DFT results

r²SCAN predicts that Fe3CoPtNi7 in Pmmm (+1% biaxial strain in the (001) plane, other dimensions held) has a density of electronic states g(E) within roughly 0.4 eV on either side of the Fermi level of 0.569 states/eV per atom, a spin polarization near the Fermi level of -50.60 % and a max. atomic spin moment m$_s$ of 3.164 Bohr magnetons.